Calculated properties

tetragonal BTO, Cu_Ba by DFT (r2SCAN) (remark: the perfect host is probably unstable at 0 K) => Cu–O nearest-neighbour bond length for charge +1 1.84 Å, Cu displacement from the ideal lattice site, charge state +1 1.49 Å, Cu–O nearest-neighbour bond length for charge 0 1.96 Å, Cu displacement from the ideal lattice site, charge state 0 1.37 Å, Cu–O nearest-neighbour bond length for charge -1 2.14 Å, Cu displacement from the ideal lattice site, charge state -1 1.08 Å
bixbyite indium(III) oxide, Cu_In, substitutional site 8a, coordination number 6 with O ligands, mean bond length at the site 2.18 Å by DFT (r2SCAN) (remark: this charge state isn't settled) => Cu–O nearest-neighbour bond length for charge -1 2.04 Å, Cu displacement from the ideal lattice site, charge state -1 0.01 Å
tetragonal germania, Cu_Ge by DD-RSH-CAM (remark: this charge state isn't settled) => Cu–O nearest-neighbour bond length for charge -2 1.98 Å, Cu displacement from the ideal lattice site, charge state -2 0.00 Å
cubic scandia, Cuᵢ by hybrid DFT (HSE06) (remark: this charge state isn't settled) => Cu–O nearest-neighbour bond length for charge +3 2.01 Å, Cu–O nearest-neighbour bond length for charge +2 2.00 Å, Cu–O nearest-neighbour bond length for charge +1 2.10 Å
α-beryllium oxide, Cuᵢ by hybrid DFT (HSE06) => Cu–O nearest-neighbour bond length for charge +3 1.86 Å, Cu–O nearest-neighbour bond length for charge +2 1.86 Å, Cu–O nearest-neighbour bond length for charge +1 1.80 Å, Cu–O nearest-neighbour bond length for charge -1 1.83 Å
cubic STO, Cu_Sr by DD-RSH-CAM => Cu–O nearest-neighbour bond length for charge +1 1.80 Å, Cu displacement from the ideal lattice site, charge state +1 1.50 Å, Cu–O nearest-neighbour bond length for charge 0 1.95 Å, Cu displacement from the ideal lattice site, charge state 0 1.33 Å, Cu–O nearest-neighbour bond length for charge -1 2.22 Å, Cu displacement from the ideal lattice site, charge state -1 0.72 Å
ferroelectric orthorhombic zirconium dioxide, Cu_Zr by DFT (r2SCAN) => Cu–O nearest-neighbour bond length for charge +4 1.80 Å, Cu displacement from the ideal lattice site, charge state +4 1.06 Å, Cu–O nearest-neighbour bond length for charge +3 1.80 Å, Cu displacement from the ideal lattice site, charge state +3 0.98 Å, Cu–O nearest-neighbour bond length for charge +1 1.93 Å, Cu displacement from the ideal lattice site, charge state +1 0.46 Å
disilicon dinitride oxide in #36, Cuᵢ by hybrid DFT (HSE06) (remark: this charge state isn't settled) => Cu–O nearest-neighbour bond length for charge -2 2.15 Å, Cu–Si nearest-neighbour bond length for charge -3 2.32 Å
magnesium aluminate spinel in #227, Cu_Mg by DFT (r2SCAN) => Cu–O nearest-neighbour bond length for charge +2 1.87 Å, Cu displacement from the ideal lattice site, charge state +2 0.01 Å, Cu–O nearest-neighbour bond length for charge +1 1.89 Å, Cu displacement from the ideal lattice site, charge state +1 0.05 Å, Cu–O nearest-neighbour bond length for charge 0 1.93 Å, Cu displacement from the ideal lattice site, charge state 0 0.01 Å
rhombohedral yttrium oxyfluoride, Cu_Y by DD-RSH-CAM (remark: this charge state isn't settled) => Cu–O nearest-neighbour bond length for charge -2 2.11 Å, Cu displacement from the ideal lattice site, charge state -2 0.54 Å, Cu–O nearest-neighbour bond length for charge -4 2.10 Å, Cu displacement from the ideal lattice site, charge state -4 0.51 Å
o-hafnia in #29, Cu_Hf by DFT (r2SCAN) => Cu–O nearest-neighbour bond length for charge -1 1.97 Å, Cu displacement from the ideal lattice site, charge state -1 0.30 Å, Cu–O nearest-neighbour bond length for charge -3 1.90 Å, Cu displacement from the ideal lattice site, charge state -3 0.97 Å
B-tantala, Cu_Ta by DD-RSH-CAM => Cu–O nearest-neighbour bond length for charge +4 1.89 Å, Cu displacement from the ideal lattice site, charge state +4 0.45 Å, Cu–O nearest-neighbour bond length for charge +3 1.89 Å, Cu displacement from the ideal lattice site, charge state +3 0.46 Å, Cu–O nearest-neighbour bond length for charge +2 1.90 Å, Cu displacement from the ideal lattice site, charge state +2 0.52 Å
HZO in #65, Cuᵢ by DFT (r2SCAN) (remark: this charge state isn't settled) => Cu–O nearest-neighbour bond length for charge +3 1.89 Å, Cu–O nearest-neighbour bond length for charge 0 1.99 Å
cubic Y2O3 in Ia-3, Cu on Y's site, on the 8a site with 6 O neighbours at a mean 2.28 Å by hybrid DFT (HSE06) => Cu–O nearest-neighbour bond length for charge +2 1.91 Å, Cu displacement from the ideal lattice site, charge state +2 0.00 Å, Cu–O nearest-neighbour bond length for charge +1 2.01 Å, Cu displacement from the ideal lattice site, charge state +1 0.13 Å, Cu–O nearest-neighbour bond length for charge 0 2.13 Å, Cu displacement from the ideal lattice site, charge state 0 0.00 Å